Formula, System, Functional, Remark, Result
one excess H2O in molecular or dissociated (2 OH) form in a-InGaZnO4 with its density lowered to 4.75 g/cm³, "at a site beside a void where it rests at charge 0 as two hydroxyls, with O bonded to In at 2.08 Å, In at 2.10 Å, and O bonded to In at 2.03 Å", HISS, "a learned potential made the glass; not checked against measurements, and a related check on crystals missed; one site in one model", energy change on splitting the molecule into two hydroxyl groups -0.63 eV
CH3 on Br-precovered Mo(110) (6.2 Br/nm²), 1.12 nm² cell, r2SCAN+rVV10//rev-vdW-DF2, the same calculation in rev-vdW-DF2 missed its lab check on clean surfaces, adsorption energy E_ads (negative = bound) -2.21 eV; change in adsorption energy relative to the clean surface (positive = weaker binding) 0.44 eV